Calculated properties

* (10-14) Ti3Mo4C7 surface [R-3m]: DFT-r2SCAN WF 4.5 eV
* (0001) Hg3Mo8Se16 surface [P-3m1]: r2SCAN+rVV10 ionization energy 5.4 eV
* PdSiS [P213]: G0W0 from r2SCAN, with spin-orbit coupling where it matters, at 300 K n-type DOS effective mass m_d* at the G₀W₀ level 4.10 mₑ
* WMo2Se2S4 [R3m], (0001) surface: r2SCAN+rVV10 specific surface energy 0.2 J/m2
* Na5Nd4Ge4O16F [I-4]: DFT-r2SCAN volume 14 Å3/atom
* Sc2Ga3HO6F [P2/m]: DFT-r2SCAN formation energy per atom -2.6 eV per atom
* 4Ha-TaSe2: optB86b-vdW theoretical density 8.57 g/cm³, energy relative to competing phases -57 meV atom⁻¹, N(E_F) 0.87 per eV per atom; vs experiment: density = 8.665 g/cm³ (4Ha)
* CrC2O4F6 [R-3m]: the Bethe-Salpeter equation (on r2SCAN's bands) Bethe-Salpeter binding energy E_b of the first singlet exciton 2.402 eV, E(first bright exciton) − E(S_1) 629 meV, splitting between the lowest singlet and the first non-dark singlet 629 meV, first bright exciton's total oscillator strength 0.12 per nm³, oscillator strength f of the lowest-energy bright exciton, maximized over light polarization 0.2 per nm³, singlet–triplet exchange splitting of the lowest exciton 518.5 meV
* (110) AgCuHgGeTe4 surface [I-4]: DFT-r2SCAN specific surface energy 0.3 J/m2
* (130) CaZn3O4 surface [Pmn21]: DFT-r2SCAN specific surface energy 0.9 J/m2
* Ca4(O2)F6 [Cmmm]: DFT-HSE06 calculated bandgap 6.0 eV
* Ca2Tm2Cu5O10 [P21/c], temperature: 300: Boltzmann equation in r2SCAN+U (remark: without scattering by spins) average lattice thermal conductivity at room temperature (r2SCAN+U) 4.33 W/mK, minimum over directions of the lattice thermal conductivity κ_l at room temperature from Boltzmann transport using r2SCAN with a Hubbard U correction 3.65 W/mK, lattice thermal conductivity anisotropy κ_max/κ_min at room temperature (r2SCAN+U, BTE) 1.39
* Sc4MgRu3 [Im-3m]: DFT-r2SCAN volume 17 Å3/atom
* (10-11) InSnSiAs surface [R3m]: r2SCAN+rVV10 (remark: may be polar) specific surface energy 1.0 J/m2
* SnTe2 [P-3m1]: r2SCAN+rVV10 bulk modulus K 22 GPa
* ScHf3N [Pmn21]: DFT-r2SCAN net spin moment 0.0 μB per atom